First-principles data

At the DFT (PBE) level, orthorhombic SnSiO4 (Pmn21, orthorhombic) ((001)-plane biaxial strain: +0.5%) shows a largest O–ligand distance in the first coordination shell of 2.119 Å and a (001) out-of-plane strain of -0.529 %.

At the SevenNet-l3i5 (machine-learned potential) level, orthorhombic W2CoPt (Pmm2, orthorhombic) (remark: without LO-TO splitting) shows a highest Γ-point phonon frequency of 205 cm^-1.

According to HSE06@PBE, a sheet of ZrSn2S6 (both in-plane lattice constants changed by -0.5%) has a calculated energy gap of 1.85 eV.

At the DFT (PBE) level, monoclinic NaCrO2 (C2/m, monoclinic) (applied [010]–[001] shear of +1.12%) shows a net magnetic moment μ of 0.00 μB per atom.

According to rev-vdW-DF2, Al2B2N3As (P-6m2) has a ΔHf of 1.20 eV/atom.

At the r2SCAN meta-GGA level, cubic Sc3InN4 (Pm-3m, cubic) (under an applied pressure of 15 GPa) shows a softest optical mode frequency at q = 0 (negative if unstable) of 172.9 cm^-1.

According to DFT (PBE), Cs5Cl3Br2 (Cmmm) has a calculated energy gap of 4.90 eV.

At the EAM (force field) level, monoclinic CoAg2Cu (P2/m, monoclinic) ((010)-plane biaxial strain: -1.6%) shows a strain energy Es of 4.964 meV atom⁻¹ and a mean in-plane stress (negative in compression) of -3.392 GPa.

According to DFT (PBE), hexagonal TiSiO4 (P63mc, hexagonal) (remark: doubtful: it includes the strain energy of another functional's geometry) has a ΔHf of -2.84 eV/atom.

According to LDA (VWN), trigonal AuFeTe2 (P-3m1, trigonal) has a net magnetic moment μ of 0.00 μB per atom.

At the PET-OMat-S (machine-learned potential) level, tetragonal TiY2Ge2 (P4/mbm, tetragonal) shows an elastic constant C44 of 71.97 GPa, a Poisson's ratio νH in the Hill approximation of 0.239, a polycrystalline P-wave velocity of 5.269 km s⁻¹, a transverse wave speed cT in a polycrystalline solid of 3.083 km s⁻¹ and a Debye characteristic temperature from elastic data of 364.1 K.

According to DFT (PBE), CSiO4 (F-43m) has a calculated Eg^dir of 5.800 eV.

At the DFT-LDA level, rhombohedral CdHgSeTe (R3m, rhombohedral) shows a ΔHf of -0.28 eV/atom.

At the DFT (PBEsol) level, hexagonal RhCu (P-6m2, hexagonal) (remark: doubtful) shows a net magnetic moment μ of 0.12 μB per atom.

At the MACE-MPA-0 (machine-learned potential) level, Ba2PbRuO6 (C2/m) shows an average volume per atom of 15.3 Å3/atom.

According to PBE0@PBE, trigonal CdZn2Se3 (P3m1, trigonal) (uniaxial strain ε = +1.5% along [11-20]) has a calculated Eg^dir of 2.376 eV.

At the DFT (PBE) level, monoclinic Li2ZrO3 (C2/c, monoclinic) (+3% biaxial strain in (001), no Poisson relaxation) shows a me* of 0.82 m_0.

According to DFT (PBEsol), rhombohedral In3V2As3 (R32, rhombohedral) has a length of lattice vector a of 7.852 Å, a unit-cell edge length c of 8.620 Å, a density of 7.263 g/cm3 and an average nearest-neighbor distance of 2.640 Å.

According to DFT (PBE), monoclinic Ga3AlO6 (Cm, monoclinic) ((100)-plane biaxial strain: -0.8%) has a largest Ga–ligand distance in the first coordination shell of 2.105 Å and a (100) out-of-plane strain of 0.940 %.

At the PET-OMAD-S (machine-learned potential) level, tetragonal TlAlBi2 (P4/mmm, tetragonal) shows a bulk modulus B of 50 GPa.

At the GW (G₀W₀@PBE) level, ScPbSbBr2 (P-6m2) shows a calculated Eg^dir of 1.393 eV.

At the PBE+D3(BJ) level, monoclinic VCl2 (C2/m, monoclinic) shows a minimum distance from V to its nearest neighbors of 2.448 Å and a largest V–ligand distance in the first coordination shell of 2.458 Å.

At the PBE+D3(BJ) level, hexagonal TlGaSeTe (P-6m2, hexagonal) shows a bulk modulus B of 26 GPa.

At the SevenNet-0 (machine-learned potential) level, NiAs-type MoN (P63/mmc) (+2.25% biaxial strain in the (0001) plane, other dimensions held) shows a strain energy Es of 22.07 meV atom⁻¹ and a mean in-plane stress (negative in compression) of 14.94 GPa.

According to MACE-MPA-0 (machine-learned potential), monoclinic PtCo3GeSi3 (Pm, monoclinic) ((001)-plane biaxial strain: -1.2%) has a strain energy Es of 3.432 meV atom⁻¹ and a mean in-plane stress (negative in compression) of -3.585 GPa.

According to DFT (PBEsol), monoclinic MnFe2 (C2/m, monoclinic) (uniaxial strain ε = +1.2% along [001]) has an electronic density of states near the Fermi level (within about 0.4 eV) of 1.133 states/eV per atom, a highest spin magnetic moment among all atomic sites of 1.464 μ_B, a strain energy Es of 1.539 meV atom⁻¹ and a uniaxial normal stress (compression negative) of 3.981 GPa.

According to revPBE, a sheet of PbSe (+0.5% uniaxial strain in its plane, at right angles to a shortest lattice vector) has a calculated energy gap of 1.23 eV.

At the PET-OMat-S (machine-learned potential) level, monoclinic PtPdSi2 (P21/m, monoclinic) shows a ΔHf of -0.61 eV/atom.

According to DFT (PBE), CdHgSe2 (P3m1) (+1.2% uniaxial strain along [1-100]) (remark: without LO-TO splitting) has a highest Γ-point phonon frequency of 168 cm^-1.

According to DFT (PBE), orthorhombic CsCdClI2 (Pmmm, orthorhombic) (+1% biaxial strain in (010), no Poisson relaxation) has an average nearest-neighbor distance of 3.097 Å, a minimum distance from Cs to its nearest neighbors of 4.054 Å and a largest Cs–ligand distance in the first coordination shell of 4.532 Å.

According to PET-MAD-S 1.6 (machine-learned potential), monoclinic Hg4S3Te (Cm, monoclinic) has an average volume per atom of 28.3 Å3/atom.

According to DFT-LDA, rutile-type WO2 ((001)-plane biaxial strain: +1.5%) has a (001) out-of-plane strain of -0.875 %.